Calculated properties

crystal & space group & functional & remark & ΔEf [eV per atom] \\
\hline
LiCu2F6 & No. 150 & LAK & doubtful: it includes the strain energy of another functional's geometry & -2.2 \\
Sr3Si2O7 & I4/mmm & DFT-r2SCAN & - & -3.1 \\
Hg2SSe & Pmmn & r2SCAN+rVV10 & doubtful: it includes the strain energy of another functional's geometry & -0.1 \\
SrCa2WN4 & No. 31 & DFT-r2SCAN & - & -1.3 \\